polar orthorhombic Hf₀.₅Zr₀.₅O₂ (space group 29) with cation-site La at 6.25% and compensating O vacancies on 1.56% of the O sublattice (epitaxially strained to the (001) plane of the polar phase at +3% biaxial strain, in its own lowest-energy orientation, single Hf₁₅Zr₁₅La₂O₆₃ SQS) was studied in r2SCAN+rVV10, where its effective CN of O equals 3.2 and its d_mean(O), bond length equals 2.148 Å.

Chlorine at an interstitial site (Clᵢ) in Al₃Ni₂ [P3̄m1] was studied in LAK + defect scattering theory (remark: not checked against measurements; a host atom left its site as it relaxed), where its Δρ_0,avg/c in the dilute limit equals 38.7 μΩ cm per at.%.

Within DFT (PBEsol), Cu solute at the (101̄3)[12̄10] STGB in hcp Ru (segregant areal density 1.5 nm^-2) (remark: the same calculation in r2SCAN missed its lab check) is found to have a segregation energy at the most favorable segregation site, referenced to the lowest-energy bulk Ru site (negative means segregation is favorable) of -0.62 eV.

Within r2SCAN+rVV10, the P21/c monoclinic phase of Hf₀.₅Zr₀.₅O₂ with Ti dopants occupying 12.5% of cation sites (epitaxially strained to the (001) plane of the polar phase at +2% biaxial strain, in its own lowest-energy orientation, single Hf₁₄Zr₁₄Ti₄O₆₄ SQS) is found to have a mean Born effective charge on Ti atoms of 5.16 e, a mean Born effective charge on Hf atoms of 5.23 e, a mean Born effective charge on Zr atoms of 5.30 e and a mean Born effective charge on O atoms of -2.63 e.

Within HSE06 on r2SCAN geometries, an O atom (bonded to 2 In and 1 Ga at 1.80 to 2.20 Å) in non-crystalline In–Ga–Zn oxide with [In]:[Ga]:[Zn] = 2:1:1 (pristine, quenched model 2) (remark: such values missed their lab check; a learned potential made the glass) is found to have a ¹⁷O NMR quadrupolar coupling parameter C_Q of 5.00 MHz.

Interstitial Cu in β-Ga2O3 [C2/m] (with the pure elements as reservoirs) was studied in rev-vdW-DF2 with HSE06 band edges (remark: a lower state may be missing; not checked against measurements), where its formation energy ΔE_f with the Fermi level at the center of the bandgap equals 1.74 eV and its favored charge state for the Fermi level at the gap center equals 1 e.

A Zn atom (bonded to 4 O at 1.88 to 2.10 Å) in non-crystalline In–Ga–Zn oxide with [In]:[Ga]:[Zn] = 3:1:2 (pristine, quenched model 6) was studied in HSE06 on r2SCAN geometries (remark: such values missed their lab check; a learned potential made the glass), where its ⁶⁷Zn C_Q equals -21.9 MHz.

Within DFT (PBEsol), polar orthorhombic HfO₂ (space group 29) with cation-site La at 6.25% and compensating O vacancies on 1.56% of the O sublattice (Hf₃₀La₂O₆₃ SQS (one configuration), (001) film, in-plane strain -1% biaxial, single domain, long axis labelled 1, polarization axis labelled 3 with its sense taken from the fluorite parent) (remark: not checked against measurements) is found to have an out-of-plane d33,f of a substrate-clamped film of -3.08 pm/V.

Within scalar-relativistic r2SCAN, a two-atom system of uncharged Ni and Sr in free space (lowest unrestricted SCF solution located) is found to have a number of unpaired electrons (n_α − n_β) at r = 2 Å of 0.00.

A C atom (bonded to H and 2 C, and to Al of the surface) of intact adsorbed thiophene on bare α-Al2O3(0001) (coverage 0.73 per nm²) was studied in PBEsol ΔSCF on r2SCAN+rVV10 geometries (remark: its lab check passed, but had no case like this), where its C 1s core-level binding energy (CLBE, from the surface's pre-adsorption vacuum level, aligned to one measured peak) equals 290.76 eV.

the gas-phase dissociation CuCp(PH3) → Cu(PH3) + Cp was studied in B2GP-PLYP-D3(BJ)//ωB97X-D3(BJ) (remark: not checked against measurements), where its energy required to break the bond at T = 0 K equals 3.82 eV.

gaseous Hdmae⁺ (doublet, cation of: 2-dimethylaminoethanol) was studied in ωB97X-D3(BJ), where its ZPE equals 4.194 eV.